Calculated properties

When electrons in CuGePS (R3m) is calculated with r2SCAN with spin–orbit coupling (remark: The undoped crystal's own electrons and holes change the coefficient by 10 μV/K or more up to 10¹⁹ per cm³ at 300 K, up to 10²⁰ at 600 K and up to 10²⁰ at 900 K, and the second set's often at heavier doping and lower temperature too. Those values hang on the gap, and on giving electrons and holes the same relaxation time. r2SCAN usually makes a gap too narrow. HSE06 gives these bands a gap of 0.63 eV), the Seebeck coefficient at 600 K (doping 1e+18 per cm³) is -80 μV/K, the Seebeck coefficient at 600 K (doping 1e+19 per cm³) is -96 μV/K, the Seebeck coefficient at 600 K (doping 1e+20 per cm³) is -149 μV/K and the Seebeck coefficient at 600 K (doping 1e+21 per cm³) is -72 μV/K.

When electrons in SrTiN2 (P4/nmm) is calculated with HSE06 with spin–orbit coupling, the Seebeck coefficient at 600 K (doping 1e+18 per cm³) is -528 μV/K, the Seebeck coefficient at 600 K (doping 1e+19 per cm³) is -330 μV/K and the Seebeck coefficient at 600 K (doping 1e+20 per cm³) is -136 μV/K.

When p-type transport in monoclinic La₃Si₃Cl₂ (C2/m, #12) is calculated with r2SCAN with spin–orbit coupling (remark: The undoped crystal's own electrons and holes change the coefficient by 10 μV/K or more up to 10²¹ per cm³ at 300 K, up to 10²¹ at 600 K and up to 10²¹ at 900 K, and the second set's often at heavier doping and lower temperature too. Those values, of which some even have their sign reversed, hang on the overlap, and on giving electrons and holes the same relaxation time. r2SCAN can close a real gap. HSE06 gives these bands no gap), the Seebeck coefficient at 600 K (doping 1e+18 per cm³) is -17 μV/K, the Seebeck coefficient at 600 K (doping 1e+19 per cm³) is -17 μV/K, the Seebeck coefficient at 600 K (doping 1e+20 per cm³) is -18 μV/K and the Seebeck coefficient at 600 K (doping 1e+21 per cm³) is -26 μV/K.

We ran HSE06 with spin–orbit coupling on n-type carriers in orthorhombic BaMo₂O₅(SeO₃)₂ (Cmc2₁, #36) and found that its Seebeck coefficient at 600 K (doping 1e+18 per cm³) is -700 μV/K, its Seebeck coefficient at 600 K (doping 1e+19 per cm³) is -501 μV/K, its Seebeck coefficient at 600 K (doping 1e+20 per cm³) is -304 μV/K and its Seebeck coefficient at 600 K (doping 1e+21 per cm³) is -110 μV/K.

We ran r2SCAN with spin–orbit coupling on n-type carriers in paraelectric lithium niobate and found that its Seebeck coefficient at 600 K (doping 1e+18 per cm³) is -721 μV/K, its Seebeck coefficient at 600 K (doping 1e+19 per cm³) is -523 μV/K, its Seebeck coefficient at 600 K (doping 1e+20 per cm³) is -326 μV/K and its Seebeck coefficient at 600 K (doping 1e+21 per cm³) is -142 μV/K.

We ran HSE06 with spin–orbit coupling on n-type carriers in cubic ordered AlSb₀.₁₂₅As₀.₈₇₅ (F4̄3m, #216) and found that its Seebeck coefficient at 600 K (doping 1e+18 per cm³) is -423 μV/K, its Seebeck coefficient at 600 K (doping 1e+19 per cm³) is -234 μV/K and its Seebeck coefficient at 600 K (doping 1e+20 per cm³) is -107 μV/K.

We ran r2SCAN with spin–orbit coupling on p-type transport in defect chalcopyrite zinc gallium telluride (I4̄, #82) and found that its Seebeck coefficient at 600 K (doping 1e+18 per cm³) is 562 μV/K, its Seebeck coefficient at 600 K (doping 1e+19 per cm³) is 367 μV/K, its Seebeck coefficient at 600 K (doping 1e+20 per cm³) is 187 μV/K and its Seebeck coefficient at 600 K (doping 1e+21 per cm³) is 67 μV/K.

We ran HSE06 with spin–orbit coupling on n-type carriers in orthorhombic Y₂BeO₄ (Pnma, #62) and found that its Seebeck coefficient at 600 K (doping 1e+18 per cm³) is -502 μV/K, its Seebeck coefficient at 600 K (doping 1e+19 per cm³) is -306 μV/K and its Seebeck coefficient at 600 K (doping 1e+20 per cm³) is -131 μV/K.

We ran HSE06 on n-type carriers in tetragonal TmBi₂O₄I (P4/mmm, #123) and found that its Seebeck coefficient at 600 K (doping 1e+18 per cm³) is -404 μV/K, its Seebeck coefficient at 600 K (doping 1e+19 per cm³) is -213 μV/K and its Seebeck coefficient at 600 K (doping 1e+20 per cm³) is -71 μV/K.

We ran r2SCAN with spin–orbit coupling on n-type carriers in monoclinic PtGeO₄ (C2/m, #12) and found that its Seebeck coefficient at 600 K (doping 1e+18 per cm³) is -586 μV/K, its Seebeck coefficient at 600 K (doping 1e+19 per cm³) is -390 μV/K, its Seebeck coefficient at 600 K (doping 1e+20 per cm³) is -206 μV/K and its Seebeck coefficient at 600 K (doping 1e+21 per cm³) is -112 μV/K.

We ran r2SCAN with spin–orbit coupling on p-type transport in trigonal Bi₂Ge₂Se₅ (P3̄m1, #164) (remark: The undoped crystal's own electrons and holes change the coefficient by 10 μV/K or more up to 10¹⁹ per cm³ at 600 K and up to 10²⁰ at 900 K, and the second set's often at heavier doping and lower temperature too. Those values hang on the gap, and on giving electrons and holes the same relaxation time. r2SCAN usually makes a gap too narrow. HSE06 gives these bands a gap of 0.39 eV) and found that its Seebeck coefficient at 600 K (doping 1e+18 per cm³) is 159 μV/K, its Seebeck coefficient at 600 K (doping 1e+19 per cm³) is 374 μV/K, its Seebeck coefficient at 600 K (doping 1e+20 per cm³) is 256 μV/K and its Seebeck coefficient at 600 K (doping 1e+21 per cm³) is 107 μV/K.

When p-type transport in trigonal SrMg₂As₂ (P3̄m1, #164) is calculated with r2SCAN with spin–orbit coupling, the Seebeck coefficient at 600 K (doping 1e+18 per cm³) is 593 μV/K, the Seebeck coefficient at 600 K (doping 1e+19 per cm³) is 396 μV/K, the Seebeck coefficient at 600 K (doping 1e+20 per cm³) is 211 μV/K and the Seebeck coefficient at 600 K (doping 1e+21 per cm³) is 86 μV/K.

When n-type carriers in monoclinic AsS₂ (P2₁, #4) is calculated with HSE06 with spin–orbit coupling, the Seebeck coefficient at 600 K (doping 1e+18 per cm³) is -597 μV/K, the Seebeck coefficient at 600 K (doping 1e+19 per cm³) is -400 μV/K, the Seebeck coefficient at 600 K (doping 1e+20 per cm³) is -216 μV/K and the Seebeck coefficient at 600 K (doping 1e+21 per cm³) is -73 μV/K.

When holes in CdSiAsP (I212121) is calculated with HSE06 with spin–orbit coupling, the Seebeck coefficient at 600 K (doping 1e+18 per cm³) is 593 μV/K, the Seebeck coefficient at 600 K (doping 1e+19 per cm³) is 401 μV/K, the Seebeck coefficient at 600 K (doping 1e+20 per cm³) is 238 μV/K and the Seebeck coefficient at 600 K (doping 1e+21 per cm³) is 116 μV/K.

When holes in Ba2CaB6O12 (R-3) is calculated with r2SCAN with spin–orbit coupling, the Seebeck coefficient at 600 K (doping 1e+18 per cm³) is 768 μV/K, the Seebeck coefficient at 600 K (doping 1e+19 per cm³) is 569 μV/K, the Seebeck coefficient at 600 K (doping 1e+20 per cm³) is 370 μV/K and the Seebeck coefficient at 600 K (doping 1e+21 per cm³) is 167 μV/K.

When electrons in CaSO4·2H2O (C2/c) is calculated with HSE06 with spin–orbit coupling, the Seebeck coefficient at 600 K (doping 1e+18 per cm³) is -503 μV/K, the Seebeck coefficient at 600 K (doping 1e+19 per cm³) is -308 μV/K and the Seebeck coefficient at 600 K (doping 1e+20 per cm³) is -131 μV/K.

We ran HSE06 with spin–orbit coupling on n-type carriers in tetragonal BaMgSi (P4/nmm, #129) and found that its Seebeck coefficient at 600 K (doping 1e+18 per cm³) is 23 μV/K, its Seebeck coefficient at 600 K (doping 1e+19 per cm³) is 22 μV/K, its Seebeck coefficient at 600 K (doping 1e+20 per cm³) is 11 μV/K and its Seebeck coefficient at 600 K (doping 1e+21 per cm³) is -31 μV/K.

When n-type carriers in monoclinic LaAl₃O₆ (C2/c, #15) is calculated with r2SCAN with spin–orbit coupling, the Seebeck coefficient at 600 K (doping 1e+18 per cm³) is -490 μV/K, the Seebeck coefficient at 600 K (doping 1e+19 per cm³) is -294 μV/K and the Seebeck coefficient at 600 K (doping 1e+20 per cm³) is -121 μV/K.

When p-type transport in rhombohedral CaBiO₃ (R3, #146) is calculated with HSE06 with spin–orbit coupling, the Seebeck coefficient at 600 K (doping 1e+18 per cm³) is 745 μV/K, the Seebeck coefficient at 600 K (doping 1e+19 per cm³) is 547 μV/K, the Seebeck coefficient at 600 K (doping 1e+20 per cm³) is 349 μV/K and the Seebeck coefficient at 600 K (doping 1e+21 per cm³) is 154 μV/K.

When n-type carriers in trigonal Y₂CH₂ (P3̄m1, #164) is calculated with r2SCAN with spin–orbit coupling (remark: The undoped crystal's own electrons and holes change the coefficient by 10 μV/K or more up to 10²¹ per cm³ at 300 K, up to 10²¹ at 600 K and up to 10²¹ at 900 K, and the second set's often at heavier doping and lower temperature too. Those values hang on the overlap, and on giving electrons and holes the same relaxation time. r2SCAN can close a real gap. HSE06 gives these bands no gap), the Seebeck coefficient at 600 K (doping 1e+18 per cm³) is -40 μV/K, the Seebeck coefficient at 600 K (doping 1e+19 per cm³) is -41 μV/K, the Seebeck coefficient at 600 K (doping 1e+20 per cm³) is -48 μV/K and the Seebeck coefficient at 600 K (doping 1e+21 per cm³) is -58 μV/K.

We ran HSE06 with spin–orbit coupling on n-type carriers in orthorhombic KCuZrSe₃ (Cmcm, #63) and found that its Seebeck coefficient at 600 K (doping 1e+18 per cm³) is -675 μV/K, its Seebeck coefficient at 600 K (doping 1e+19 per cm³) is -477 μV/K, its Seebeck coefficient at 600 K (doping 1e+20 per cm³) is -280 μV/K and its Seebeck coefficient at 600 K (doping 1e+21 per cm³) is -87 μV/K.

We ran HSE06 with spin–orbit coupling on n-type carriers in bodieite (Bi₂(SO₄)(TeO₃)₂) and found that its Seebeck coefficient at 600 K (doping 1e+18 per cm³) is -736 μV/K, its Seebeck coefficient at 600 K (doping 1e+19 per cm³) is -538 μV/K, its Seebeck coefficient at 600 K (doping 1e+20 per cm³) is -340 μV/K and its Seebeck coefficient at 600 K (doping 1e+21 per cm³) is -146 μV/K.

We ran HSE06 with spin–orbit coupling on n-type carriers in triclinic BaAu₂SiSe₃S (P1, #1) and found that its Seebeck coefficient at 600 K (doping 1e+18 per cm³) is -430 μV/K, its Seebeck coefficient at 600 K (doping 1e+19 per cm³) is -239 μV/K and its Seebeck coefficient at 600 K (doping 1e+20 per cm³) is -99 μV/K.

When n-type carriers in orthorhombic Cu₂CdSiSe₂S₂ (Fmm2, #42) is calculated with HSE06 with spin–orbit coupling, the Seebeck coefficient at 600 K (doping 1e+18 per cm³) is -374 μV/K, the Seebeck coefficient at 600 K (doping 1e+19 per cm³) is -188 μV/K and the Seebeck coefficient at 600 K (doping 1e+20 per cm³) is -64 μV/K.